Calculated properties

* amorphous Si₀.₈₄B₀.₁₆O₀.₈₁N₀.₇₄: r2SCAN (remark: a learned potential made the glass) DC dielectric constant 5.60
* amorphous La₂O₃-Al₂O₃-Ga₂O₃ (37 mol% Al₂O₃ and 13 mol% Ga₂O₃, balance La₂O₃): r2SCAN (remark: a learned potential made the glass) DC dielectric constant 16.6
* amorphous SiO₂-Al₂O₃-GeO₂ (molar ratio 79.8:9.3:10.9): r2SCAN (remark: a learned potential made the glass) DC dielectric constant 4.33
* amorphous Si40Al31Hf29 oxynitride with 50% N: r2SCAN (remark: a learned potential made the glass) DC dielectric constant 11.7
* amorphous Se₅₂As₃₉Ge₉: r2SCAN (remark: a learned potential made the glass) DC dielectric constant 10.5
* amorphous Hf₀.₆₅La₀.₁₉Mg₀.₁₆O₁.₀₈N₀.₄₄: r2SCAN (remark: a learned potential made the glass) DC dielectric constant 21.7
* amorphous Nb₂O₅-ZrO₂-TeO₂ (molar ratio 9.3:18.6:72.1): r2SCAN (remark: a learned potential made the glass) DC dielectric constant 20.1
* amorphous Si42Zn29Ge17Al12 oxide: r2SCAN (remark: a learned potential made the glass) DC dielectric constant 6.81
* amorphous Zr69Hf24Al7 oxynitride with 50% N: r2SCAN (remark: a learned potential made the glass) DC dielectric constant 25.3
* amorphous HfO₂-La₂O₃-ZrO₂ (molar ratio 48.8:22:29.3): r2SCAN (remark: a learned potential made the glass) DC dielectric constant 20.8
* amorphous HfO₂-Al₂O₃-Sc₂O₃ (molar ratio 79.5:14.5:6): r2SCAN (remark: a learned potential made the glass) DC dielectric constant 17.4
* amorphous In₂O₃-SiO₂-SnO₂-ZnO (molar ratio 22.7:31.9:24.5:20.9): r2SCAN (remark: a learned potential made the glass) DC dielectric constant 11.9
* amorphous HfO₂-ZrO₂-TeO₂ (17 mol% TeO₂ and 9 mol% ZrO₂, balance HfO₂): r2SCAN (remark: a learned potential made the glass) DC dielectric constant 18.9
* amorphous Al₂O₃-SiO₂ (30.5 mol% SiO₂, balance Al₂O₃): r2SCAN (remark: a learned potential made the glass) DC dielectric constant 7.60
* amorphous Si94O6 at 2.232 g/cm³: r2SCAN (remark: a learned potential made the glass) DC dielectric constant 14.7
* amorphous HfO₂-Al₂O₃ (molar ratio 83.7:16.3): r2SCAN (remark: a learned potential made the glass) DC dielectric constant 17.2
* amorphous Si₀.₇₁Al₀.₂₉O₁.₁₃N₀.₄₈: r2SCAN (remark: a learned potential made the glass) DC dielectric constant 6.53
* amorphous SiO₂-doped HfO₂ (23 mol% SiO₂): r2SCAN (remark: a learned potential made the glass) DC dielectric constant 14.7
* amorphous Al₂O₃-MgO-K₂O (molar ratio 60.2:30.5:9.3): r2SCAN (remark: a learned potential made the glass) DC dielectric constant 7.89
* amorphous In₂O₃-Al₂O₃-ZnO (molar ratio 66.4:20.6:13.1): r2SCAN (remark: a learned potential made the glass) DC dielectric constant 14.8
* amorphous Ti59Ba41 oxide: r2SCAN (remark: a learned potential made the glass) DC dielectric constant 17.3
* amorphous Si₀.₆₆Ca₀.₃₄O₁.₄₉N₀.₁₁: r2SCAN (remark: a learned potential made the glass) DC dielectric constant 7.52
* amorphous Ga₀.₄₉Zn₀.₂₉In₀.₂₂O₁.₃₅₅: r2SCAN (remark: a learned potential made the glass) DC dielectric constant 13.4
* amorphous Ta₂O₅-TiO₂-GeO₂-Nb₂O₅ (molar ratio 36.9:29.8:28.4:5): r2SCAN (remark: a learned potential made the glass) DC dielectric constant 16.2
* amorphous Se₃₆As₂₉S₂₃Si₁₂: r2SCAN (remark: a learned potential made the glass) DC dielectric constant 7.63
* amorphous Y₂O₃-doped HfO₂ (3.6 mol% Y₂O₃): r2SCAN (remark: a learned potential made the glass) DC dielectric constant 19.8
* amorphous Ga26Ge6Si6Se62: r2SCAN (remark: a learned potential made the glass) DC dielectric constant 9.32
* amorphous Sn₀.₄₄Zn₀.₂₉In₀.₂₇O₁.₅₇₅: r2SCAN (remark: a learned potential made the glass) DC dielectric constant 14.8
* amorphous Se₄₉Sb₂₉Ge₂₂: r2SCAN (remark: a learned potential made the glass) DC dielectric constant 22.7
* amorphous Zr39Hf35Ti17La9 oxide: r2SCAN (remark: a learned potential made the glass) DC dielectric constant 22.5
* amorphous Sb₃₇S₃₇Se₂₆: r2SCAN (remark: a learned potential made the glass) DC dielectric constant 20.7
* amorphous Zr51Si49 oxynitride with 33% N: r2SCAN (remark: a learned potential made the glass) DC dielectric constant 15.2